Calculated properties

HSE06 run on KCaCo2Cl8 (space group P-1) finished: magnitude of the largest Co magnetic moment within atomic spheres = 2.72 μB, magnitude of the largest Cl magnetic moment within atomic spheres = 0.22 μB
r2SCAN run on Hf2ZrCo2Si3 (space group Cmcm) finished: avg. Bader vol. (Hf) = 14.1 Å3, avg. Bader vol. (Zr) = 14.6 Å3, avg. Bader vol. (Co) = 13.9 Å3, avg. Bader vol. (Si) = 17.0 Å3
r2SCAN+U+rVV10 run on RbAgCoCl6 (space group C2) finished: E(VB) − E(VB−1) in the spin channel of the valence-band maximum = 0.00 eV
r2SCAN run on CaY2Ni9 (space group R3m) finished: resistivity × MFP, worst axis = 19.2 ×10⁻¹⁶ Ω m², current spin polarization = 6 %
r2SCAN shifted to the HSE06 gap run on PbCuScS3 (space group Cmcm) finished: calculated absorption edge offset above E_g = 0.43 eV, direct absorption edge (α = 10 μm⁻¹) = 3.04 eV, direct-transition absorption coefficient α(589 nm) = 0.00 per μm, photovoltaic efficiency limit of a 0.5 μm film from direct optical transitions = 10.5 %
r2SCAN run on MgO (space group P42/mnm) finished: electron density-of-states effective mass = 0.38 m_e, CB effective density of states at 300 K = 5.9e+18 cm^-3, CB1–CB2 separation = 4.66 eV, m_h* = 3.0 m_e, hole density-of-states effective mass = 7.3 m_e, effective density of states for holes at T = 300 K = 4.9e+20 cm^-3
r2SCAN run on Zr4AgZn5 (space group P4/mmm) finished: mean Bader charge on zirconium atoms = 1.08 e, mean Bader charge on silver atoms = -0.41 e, mean Bader charge on zinc atoms = -0.78 e
r2SCAN run on WFeNi2 (space group I-4m2) finished: cell volume per atom = 11.8 Å3/atom
r2SCAN run on CaGa (space group Pnma) finished: volume-normalised absorption cross-section of a small spherical particle in water over 400–700 nm = 26 μm²/μm³, volume-normalised absorption cross-section of a small spherical particle in water over 700–1350 nm = 7.0 μm²/μm³
r2SCAN run on Zr3TiC2Sb2 (space group P3m1) finished: main component V_zz of the EFG tensor at Ti = 0.69 ×10²¹ V/m², (V_xx − V_yy)/V_zz at the Ti site = 0.00, abs(C_Q) for Ti = 4.11 MHz, highest nuclear quadrupole resonance frequency of titanium = 0.881 MHz
r2SCAN run on ScAuZn11 (space group C2/m) finished: resistivity × MFP, worst axis = 16.5 ×10⁻¹⁶ Ω m²
r2SCAN+rVV10 run on Zr2CBi2 (space group R-3m) finished: elastic modulus c11 = 184 GPa, elastic modulus c12 = 65.4 GPa, elastic modulus c13 = 15.0 GPa, elastic modulus c33 = 62.2 GPa, elastic modulus c44 = 5.5 GPa, elastic modulus c14 = -4.1 GPa
r2SCAN+U run on Ni6OF11 (space group Cm) finished: elastic modulus c44 = 29.5 GPa, elastic modulus c55 = 69.7 GPa, elastic modulus c66 = 28.2 GPa, elastic modulus c15 = -3.9 GPa, elastic modulus c25 = 33.3 GPa, elastic modulus c35 = -1.2 GPa
r2SCAN run on ErNiAl4 (space group Cmcm) finished: colour parameter L* = 81, a* coordinate in CIELAB color space = -1, CIELAB b* = -1, chroma C* = 1
r2SCAN run on SrAg (space group Pnma) finished: absorptive part of the interband relative permittivity at 3 eV = 3.5, absorptive part of the interband relative permittivity at 5 eV = 2.5
r2SCAN run on Ti6Pd5Ge (space group Cmmm) finished: cell volume per atom = 15.5 Å3/atom
r2SCAN+U run on Ca2MnHfO6 (space group P2_1/c) finished: elastic modulus c44 = 110 GPa, elastic modulus c55 = 94.5 GPa, elastic modulus c66 = 122 GPa, elastic modulus c15 = 0.6 GPa, elastic modulus c25 = 3.0 GPa, elastic modulus c35 = -2.6 GPa
r2SCAN+rVV10 run on K2ThSe3 (space group C2/m) finished: electron effective mass m_e* at 12° to [101] = 0.77 m_e, electron effective mass along [010] = 0.84 m_e, electron effective mass m_e* at 10° to [10−1] = 1.3 m_e
r2SCAN run on Y2Pd3Al5 (space group Cmc2_1) finished: Y 4d orbital occupancy per atom = 2.2, occupied Y 4d band center relative to the Fermi level = -2.41 eV, Pd 4d orbital occupancy per atom = 9.3, occupied Pd 4d band center relative to the Fermi level = -3.89 eV, Al 3p orbital occupancy per atom = 2.2, occupied Al 3p band center relative to the Fermi level = -2.96 eV
r2SCAN run on Mg2PdBi2 (space group Ibam) finished: main component V_zz of the EFG tensor at Mg = -1.42 ×10²¹ V/m², (V_xx − V_yy)/V_zz at the Mg site = 0.93, abs(C_Q) for Mg = 6.83 MHz, highest nuclear quadrupole resonance frequency of magnesium = 1.83 MHz, main component V_zz of the EFG tensor at Pd = -3.22 ×10²¹ V/m², (V_xx − V_yy)/V_zz at the Pd site = 0.85
r2SCAN+rVV10 run on Y6AuTe2 (space group P-62m) finished: total spin magnetic moment with spin-orbit coupling = 1.53 μB per formula unit
r2SCAN+U run on K2NiZr2F12·6H2O (space group P21/c) finished: O 2p orbital occupancy per atom = 5.1, VBM-referenced center of mass of the occupied O 2p partial DOS = -3.84 eV, H 1s orbital occupancy per atom = 0.3, VBM-referenced center of mass of the occupied H 1s partial DOS = -6.85 eV, F 2p orbital occupancy per atom = 5.6, VBM-referenced center of mass of the occupied F 2p partial DOS = -2.93 eV
r2SCAN run on V2RuPd6 (space group C2/m) finished: local magnetic moment on V = 1.53 μB, local magnetic moment on Ru = -1.02 μB
r2SCAN+rVV10 run on KLiTlI3 (space group P2_1/m) finished: avg. Bader vol. (K) = 23.0 Å3, avg. Bader vol. (Li) = 4.1 Å3, avg. Bader vol. (Tl) = 34.0 Å3, avg. Bader vol. (I) = 55.6 Å3